Simulation summary

C on O's site near the interface of amorphous HfO2 on amorphous InGaZn4O7 (0.2 Å into the amorphous HfO2 from interface 1) was studied in HISS (remark: one site in one model; a metastable level in HSE06; includes a wider rearrangement of the stack; an unsure charge correction; its depth differs with its charge; the same calculation in HSE06 missed its lab check), where its E<sub>t</sub> − E<sub>v</sub> (+5/+4), a-InGaZn<sub>4</sub>O<sub>7</sub> equals 1.86 eV. Within hybrid DFT (HSE06), interstitial O near the interface of amorphous Al2O3 on amorphous InGaZn4O7 (0.7 Å into the amorphous Al2O3 from interface 1, bonded to 1 Al + 3 Zn at charge +1, bonded to 1 Al + 1 Ga + 1 Zn at charge -2) (remark: one site in one model; the glass itself may hold the carrier; the defect moves or rebonds away from this site; not converged with the cell's size; its depth differs with its charge; this method missed its lab check) is found to have an E<sub>t</sub> − E<sub>v</sub> (+1/0), a-InGaZn<sub>4</sub>O<sub>7</sub> of 0.99 eV, a depth of the (+1/0) defect level below the conduction band edge of amorphous InGaZn<sub>4</sub>O<sub>7</sub> of 1.48 eV, an E<sub>t</sub> − E<sub>v</sub> (+1/0), a-Al<sub>2</sub>O<sub>3</sub> of 0.88 eV and a depth of the (+1/0) defect level below the conduction band edge of amorphous Al<sub>2</sub>O<sub>3</sub> of 4.56 eV.